DFT results

[r²SCAN] rock-salt ScO: density = 4.61 g/cm³, cohesive energy per atom = 6.55 eV atom⁻¹, N(EF) = 0.453 per eV per atom
[r²SCAN] Nb8Rh23Ir in P4/mmm: magnetic moment per atom = 0.00 μB per atom
[r²SCAN] ZrNi2Rh in Cmcm, no. 63, (221) surface: surface energy γ = 2.30 J m⁻²
[r²SCAN] YAg2Zn3 in P6/mmm, no. 191: shear modulus G = 43 GPa, Young's modulus = 112 GPa
[derived from a search for surface states (r²SCAN)] kesterite Ag2ZnGeS4 in I-4 (remark: may differ on a face or cut of like energy; a learned potential puts a cut that couldn't be used 0.11 J/m² lower): semilocal Eg(surface)/Eg(bulk) = 75 %
[r²SCAN] Ti5CuSb3 in P63/mcm: magnetic moment per atom = 0.00 μB per atom
[the study of a defect (r²SCAN, along one configuration coordinate)] MgHgSi2As4 in I-4, no. 82, substitutional germanium impurity at the arsenic site: Huang-Rhys factor of the defect = 8.7, acceptor emission bandwidth at RT = 0.26 eV
[r²SCAN] V4GaC2 in Cmcm, no. 63: particle elongation (Gibbs–Wulff construction) = 1.03, flatness of the Wulff polyhedron = 1.1, Wulff area ratio A_{hkl}/A_total for the dominant form = 50 %, weighted surface energy of the Wulff shape = 2.34 J m⁻², formation energy of a 5 nm nanoparticle = -0.311 eV atom⁻¹, degree of sphericity of the equilibrium crystal habit = 0.90